{"formula": "wurtzite gallium(III) nitride", "sg": "P63mc", "case": "Mn–Sc complex (Mn_Ga–Sc_Ga), charge +2, spin 1, about Cs symmetry, nucleus: Ga with 4 N at 1.92 to 2.04 Å, 3.18 Å from the atom with the most spin, mean of 2 alike", "xc": "DD-PBE0 on HSE06 geometries", "C_Q(⁶⁹Ga) [MHz]": 31.1, "integrated spin magnetization in the atom's Voronoi volume [electrons]": 0.008}
{"formula": "monoclinic gallium(III) oxide", "case": "Ca–Li complex (Ca_Ga–Li_i), charge +1, spin 1/2, on the Ga site with 6 O at a mean 2.00 Å, about C1 symmetry, nucleus: Ga with 4 O at 1.80 to 1.91 Å, 1.91 Å from the atom with the most spin", "xc": "HSE06 hybrid DFT", "C_Q(⁶⁹Ga) [MHz]": 36.5, "nuclear quadrupole coupling asymmetry η": 0.32, "integrated spin magnetization in the atom's Voronoi volume [electrons]": -0.005, "N_s↑ − N_s↓ in the atom's PAW sphere [electrons]": -0.004, "p-orbital spin population in the atom's PAW sphere [electrons]": -0.009, "integrated d spin density inside the atomic PAW sphere [electrons]": 0.005}